Q: What does ωB97X-D3(BJ) give for gaseous WOS⁺ (doublet, cation of: oxosulfidotungsten)?
A: The energy of zero-point vibrations is 0.126 eV.

Task: estimate the binary-encounter-Bethe (BEB) theory on Hartree-Fock orbitals with an ωB97M-V threshold result for gaseous BMe2(OSiMe3) (name: dimethyl(trimethylsiloxy)borane) (remark: not checked against measurements).
Answer: total electron-impact ionization cross section Q_ion(70 eV) 20.3 Å², total electron-impact ionization cross section Q_ion(100 eV) 19.8 Å², total electron-impact ionization cross section Q_ion(200 eV) 15.7 Å², total electron-impact ionization cross section Q_ion(500 eV) 9.22 Å² and total electron-impact ionization cross section Q_ion(1000 eV) 5.58 Å²

Q: What does PBEsol give for the band of the antisymmetric C-H stretch of CH3 bonded to N (the higher in wavenumber of 2 such; 2 modes per cell) at the reacting site after the step N-H* + Hf(NEtMe)4 → N-Hf(NEtMe)3* + HNEtMe on α-cristobalite SiO2(101) with a surface NH2 density of 4.9 nm⁻² (slab model with a cell area of 1.6 nm²) (remark: such values missed their lab check in r2SCAN+rVV10; one of several forms of this termination; the product may have lower forms)?
A: The intensity-weighted band centre (harmonic) is 2992 cm-1.

Task: estimate the PBEsol result for the band of the Si-H stretch of SiH bonded to three Si (3 modes per cell) at the reacting site before the step Si-H* + Hf(NEtMe)4 → Si-Hf(NEtMe)3* + HNEtMe on H-passivated Si(100)-2×1 surface made up of H–Si–Si–H dimers (slab model with a cell area of 1.2 nm²).
Answer: ⟨d⟩ of the stretching bonds 1.506 Å

Q: What does r2SCAN+rVV10 give for the reaction Si-H + CH3OH → Si-OCH3 + H2 of one molecule with one Si-H bond in a-SiCN:H with 39 at.% H (modeled as Si36N22C28H54) (at one 1.49 Å bond picked for a low product, with the attacked Si bonded to 1 H, 1 N and 2 C, and the leaving H to 1 Si) (remark: barely checked against measurements; the glass is a bond-switching model; probably about 0.2 eV too low, to judge by coupled cluster on molecules)?
A: The ETS (vs. free gas + empty glass) is 1.15 eV and the reaction barrier measured from the molecule's most stable state beside the bond is 1.75 eV.

Task: estimate the ωB97M-V/SMD//B3LYP-D4 result for the transition state in the aqueous cleavage of the Ga-N bond of [Ga(OH)3-NH2]⁻ (a cluster model of GaN in an alkali) by acid hydrolysis with H3O⁺ (3 further explicit waters, etchant at 1 mol/L, hydrolysis; at this point: Ga-N breaks).
Answer: Wiberg bond index (WBI) for the Ga-N bond to the departing group 0.10, intrinsic atomic orbital partial charge on the central gallium atom 1.35 e and IAO charge on the leaving N -0.84 e

Q: What does HSE06 on r2SCAN geometries give for an added Ge atom in a-SiCN:H (H content 39 at.%) (charge state 0, ground-state site in each structural model, averaged over models) (remark: not checked against measurements; the glass is a bond-switching model)?
A: The solution energy relative to a free Ge atom is -2.45 eV.

Task: estimate the transition-state theory on PBE0-D3(BJ) result for the gas-phase reaction Y(OEt)3 + NH3 → Y(NH2)(OEt)2 + EtOH (remark: not checked against measurements; the saddle lies below the separated products; the reactants first form a complex; the barrier from the reactants' complex may be much higher).
Answer: log10(k′/s⁻¹), with k′ the pseudo-first-order rate constant at 100 Pa co-reactant and 200 °C -0.7, log10(k′/s⁻¹), with k′ the pseudo-first-order rate constant at 100 Pa co-reactant and 300 °C 0.8 and log10(k′/s⁻¹), with k′ the pseudo-first-order rate constant at 100 Pa co-reactant and 400 °C 2.0